## interstitial C at the asymmetric 31° grain boundary (-5 -3 4)/(-3 2 1) in θ-CuAl2, site ranked 2 of 95 from the most stable by a learned potential, 0.91 solute atoms per nm²
DFT-PBEsol results
remark: not checked against measurements
solute segregation energy with respect to its preferred site in bulk CuAl2 (negative = favourable): -0.52 eV